First-principles data

Compound & Symmetry & System & Method & Result \\
\hline
InAl2P3 & P3m1 & neutral phosphorus vacancy defect (next to 3 Al and 1 In), under -2.4% of biaxial strain in the (0001) plane ({111} on the underlying cubic axes), 24-atom cell & DFT (PBEsol) & theoretical electronic gap between occupied and empty levels 0.000 eV \\
In4TeSeS2 & Pm & isolated sheet, 2 layers & DFT-LDA & hole effective mass (harmonic mean over directions) 0.265 m_e \\